Calculated properties

trigonal AlPGeS (P3m1), on the lattice of AlPSiS; HSE06+D3; mean nearest-neighbor separation: 2.298 Å; average distance from the Ge site to its 4 nearest neighbors: 2.351 Å
tetragonal VAu (P4/mmm), +3% uniaxial strain along [001], other dimensions held; AM05; electronic DOS in a window of about ±0.2 eV centered on the Fermi energy: 1.296 states/eV per atom; Fermi-surface average of vF: 3.367 10⁵ m/s